DFT results

Ca3AlGa2Si2NbO14 in #5, +1% uniaxial strain along [100], other dimensions held | DFT-PBEsol | lowest optical phonon at the zone centre (negative if imaginary) 51.49 cm⁻¹ | mean electronic relative permittivity 3.558 | long-wavelength refractive index (mean over directions) 1.886
Hf2Zr2O in #164 | DFT-r2SCAN | lowest optical phonon at the zone centre (negative if imaginary) 49.24 cm⁻¹